Computed values

HSE06 run on one H substituting for O in amorphous Ga2O3 (remark: a learned potential made the glass; not checked against measurements; leaves out levels buried in the valence band) finished: standard deviation over sites of the filled Kohn-Sham defect level (charge -1) = 0.54 eV
HISS run on hydrogen–vacancy complex (one H in V_O) in amorphous InGaZnO4 quenched at a rate of 270 K ps⁻¹ (remark: a learned potential made the glass; not checked against measurements; leaves out levels buried in the valence band; some of its traps are shallow in r2SCAN, and may ionise in a larger cell) finished: standard deviation over sites of the filled Kohn-Sham defect level (charge -1) = 0.57 eV
HSE06 (relaxed in HSE06) run on H_i in a-In-Ga-Zn-O (In:Ga:Zn = 2:2:1) (remark: a learned potential made the glass; not checked against measurements; leaves out levels buried in the valence band; some of its traps are shallow in r2SCAN, and may ionise in a larger cell) finished: standard deviation over sites of the filled Kohn-Sham defect level (charge -1, as a hydroxyl beside two trapped electrons) = 0.28 eV
DD-PBE0 run on an O vacancy holding one H in amorphous In-Ga-Zn oxide (In:Ga:Zn = 5:1:6) (remark: a learned potential made the glass; not checked against measurements; leaves out levels buried in the valence band; some of its traps are shallow in r2SCAN, and may ionise in a larger cell) finished: standard deviation over sites of the filled Kohn-Sham defect level (charge -1) = 0.29 eV
r²SCAN run on V_OH defect (one H inside an O vacancy) in a-In-Ga-Zn-O with In:Ga:Zn = 2:1:3 (remark: a learned potential made the glass; not checked against measurements; leaves out levels buried in the valence band; some of its traps are shallow in r2SCAN, and may ionise in a larger cell) finished: standard deviation over sites of the filled Kohn-Sham defect level (charge -1) = 0.26 eV
r²SCAN run on H_i in a-In-Ga-Zn-O (In:Ga:Zn = 3:2:1) (remark: a learned potential made the glass; not checked against measurements; leaves out levels buried in the valence band; some of its traps are shallow in r2SCAN, and may ionise in a larger cell) finished: standard deviation over sites of the filled Kohn-Sham defect level (charge -1, as a hydroxyl beside two trapped electrons) = 0.27 eV
DD-PBE0 run on missing oxygen atom in amorphous In-Zn oxide with an In-to-Zn atomic ratio of 1:3 (remark: a learned potential made the glass; may be too deep; leaves out levels buried in the valence band; some of its traps are shallow in r2SCAN, and may ionise in a larger cell) finished: standard deviation over sites of the filled Kohn-Sham defect level (charge 0) = 0.34 eV
r²SCAN run on an O vacancy holding one H in amorphous In-Ga-Zn oxide (In:Ga:Zn = 4:1:1) (remark: a learned potential made the glass; not checked against measurements; leaves out levels buried in the valence band; some of its traps are shallow in r2SCAN, and may ionise in a larger cell) finished: standard deviation over sites of the filled Kohn-Sham defect level (charge -1) = 0.28 eV
HISS run on an O vacancy in amorphous In-Ga-Zn oxide (In:Ga:Zn = 2:1:2) (remark: a learned potential made the glass; leaves out levels buried in the valence band; some of its traps are shallow in r2SCAN, and may ionise in a larger cell) finished: standard deviation over sites of the filled Kohn-Sham defect level (charge 0) = 0.45 eV
HISS run on an O vacancy holding one H in amorphous In-Ga-Zn oxide (In:Ga:Zn = 1:3:2) (remark: a learned potential made the glass; not checked against measurements; leaves out levels buried in the valence band; some of its traps are shallow in r2SCAN, and may ionise in a larger cell) finished: standard deviation over sites of the filled Kohn-Sham defect level (charge -1) = 0.55 eV
HSE06 run on V_OH defect (one H inside an O vacancy) in a-In-Ga-Zn-O with In:Ga:Zn = 1:1:4 (remark: a learned potential made the glass; not checked against measurements; leaves out levels buried in the valence band; some of its traps are shallow in r2SCAN, and may ionise in a larger cell) finished: standard deviation over sites of the filled Kohn-Sham defect level (charge -1) = 0.42 eV
r²SCAN run on H_i in a-In-Ga-Zn-O (In:Ga:Zn = 3:1:1) (remark: a learned potential made the glass; not checked against measurements; leaves out levels buried in the valence band; some of its traps are shallow in r2SCAN, and may ionise in a larger cell) finished: standard deviation over sites of the filled Kohn-Sham defect level (charge -1, as a hydroxyl beside two trapped electrons) = 0.28 eV
DD-PBE0 run on V_OH defect (one H inside an O vacancy) in a-In-Ga-Zn-O with In:Ga:Zn = 2:1:1 (remark: a learned potential made the glass; not checked against measurements; leaves out levels buried in the valence band; some of its traps are shallow in r2SCAN, and may ionise in a larger cell) finished: standard deviation over sites of the filled Kohn-Sham defect level (charge -1) = 0.40 eV
r²SCAN run on V_O filled by one H in amorphous Ga-Zn-O, Ga:Zn = 1:5 (remark: a learned potential made the glass; not checked against measurements; leaves out levels buried in the valence band; some of its traps are shallow in r2SCAN, and may ionise in a larger cell) finished: standard deviation over sites of the filled Kohn-Sham defect level (charge -1) = 0.34 eV
DD-PBE0 run on interstitial H in amorphous In-Ga-Zn oxide (In:Ga:Zn = 1:1:2) (remark: a learned potential made the glass; not checked against measurements; leaves out levels buried in the valence band; some of its traps are shallow in r2SCAN, and may ionise in a larger cell) finished: standard deviation over sites of the filled Kohn-Sham defect level (charge -1, as a hydroxyl beside two trapped electrons) = 0.45 eV
HISS run on missing oxygen atom in amorphous In-Zn oxide with an In-to-Zn atomic ratio of 1:2 (remark: a learned potential made the glass; leaves out levels buried in the valence band; some of its traps are shallow in r2SCAN, and may ionise in a larger cell) finished: standard deviation over sites of the filled Kohn-Sham defect level (charge 0) = 0.48 eV
HSE06 (relaxed in HSE06) run on hydrogen interstitial defect in a-In-Ga-O, In/Ga = 3/1 (remark: a learned potential made the glass; not checked against measurements; leaves out levels buried in the valence band; some of its traps are shallow in r2SCAN, and may ionise in a larger cell) finished: standard deviation over sites of the filled Kohn-Sham defect level (charge -1, as a hydroxyl beside two trapped electrons) = 0.29 eV
r²SCAN run on V_O filled by one H in amorphous In-Ga-O, In:Ga = 1:2 (remark: a learned potential made the glass; not checked against measurements; leaves out levels buried in the valence band; some of its traps are shallow in r2SCAN, and may ionise in a larger cell) finished: standard deviation over sites of the filled Kohn-Sham defect level (charge -1) = 0.23 eV
DD-PBE0 run on H_i in a-In-Ga-Zn-O (In:Ga:Zn = 1:2:1) (remark: a learned potential made the glass; not checked against measurements; leaves out levels buried in the valence band; some of its traps are shallow in r2SCAN, and may ionise in a larger cell) finished: standard deviation over sites of the filled Kohn-Sham defect level (charge -1, as a hydroxyl beside two trapped electrons) = 0.56 eV
HSE06 run on missing oxygen atom in amorphous Ga-Zn oxide with an Ga-to-Zn atomic ratio of 5:1 (remark: a learned potential made the glass; probably too shallow; leaves out levels buried in the valence band) finished: standard deviation over sites of the filled Kohn-Sham defect level (charge 0) = 0.33 eV
HSE06 (relaxed in HSE06) run on hydrogen interstitial defect in a-Ga-Zn-O, Ga/Zn = 1/1 (remark: a learned potential made the glass; not checked against measurements; leaves out levels buried in the valence band; some of its traps are shallow in r2SCAN, and may ionise in a larger cell) finished: standard deviation over sites of the filled Kohn-Sham defect level (charge -1, as a hydroxyl beside two trapped electrons) = 0.37 eV
r²SCAN run on hydrogen interstitial defect in a-In-Ga-O, In/Ga = 2/1 (remark: a learned potential made the glass; not checked against measurements; leaves out levels buried in the valence band; some of its traps are shallow in r2SCAN, and may ionise in a larger cell) finished: standard deviation over sites of the filled Kohn-Sham defect level (charge -1, as a hydroxyl beside two trapped electrons) = 0.31 eV
HISS run on interstitial H in amorphous In-Zn oxide (In:Zn = 5:1) (remark: a learned potential made the glass; not checked against measurements; leaves out levels buried in the valence band; some of its traps are shallow in r2SCAN, and may ionise in a larger cell) finished: standard deviation over sites of the filled Kohn-Sham defect level (charge -1, as a hydroxyl beside two trapped electrons) = 0.37 eV
r²SCAN run on V_OH defect (one H inside an O vacancy) in a-In-Sn-Zn-O with In:Sn:Zn = 3:1:2 (remark: a learned potential made the glass; not checked against measurements; leaves out levels buried in the valence band; some of its traps are shallow in r2SCAN, and may ionise in a larger cell) finished: standard deviation over sites of the filled Kohn-Sham defect level (charge -1) = 0.21 eV
r²SCAN run on interstitial H in amorphous In-Ga oxide (In:Ga = 1:1) (remark: a learned potential made the glass; not checked against measurements; leaves out levels buried in the valence band; some of its traps are shallow in r2SCAN, and may ionise in a larger cell) finished: standard deviation over sites of the filled Kohn-Sham defect level (charge -1, as a hydroxyl beside two trapped electrons) = 0.33 eV
DD-PBE0 run on interstitial H in amorphous In-Ga-Zn oxide (In:Ga:Zn = 1:4:1) (remark: a learned potential made the glass; not checked against measurements; leaves out levels buried in the valence band; some of its traps are shallow in r2SCAN, and may ionise in a larger cell) finished: standard deviation over sites of the filled Kohn-Sham defect level (charge -1, as a hydroxyl beside two trapped electrons) = 0.41 eV
r²SCAN run on missing oxygen atom in amorphous Ga-Zn oxide with an Ga-to-Zn atomic ratio of 1:2 (remark: a learned potential made the glass; probably too shallow; leaves out levels buried in the valence band) finished: standard deviation over sites of the filled Kohn-Sham defect level (charge 0) = 0.28 eV
r²SCAN run on O-site vacancy in amorphous quaternary In–Ga–Zn–O, In:Ga:Zn = 2:3:1 (remark: a learned potential made the glass; probably too shallow; leaves out levels buried in the valence band; some of its traps are shallow in r2SCAN, and may ionise in a larger cell) finished: standard deviation over sites of the filled Kohn-Sham defect level (charge 0) = 0.40 eV